{"compound": "uncovered (111) face of Y₂O₃ in its bixbyite form", "system": "surface Y atom (bonded to 5 O, and to O of the adsorbate; 1.2 Å below the adsorbate-free surface's top heavy atom; one of 2 alike) beside intact adsorbed HCOOH, coverage 0.52 per nm²", "method": "PBEsol ΔSCF on r²SCAN+rVV10 geometries", "remark": "its lab check passed, but had no case like this; its calibration, in a metal, may not carry over; at best metastable, as a reacted form is lower; less sure for a transition metal in a compound", "Y 3d5/2 binding energy (referenced to the vacuum level of the adsorbate-free surface, calibrated to one measured line) [eV]": 160.86}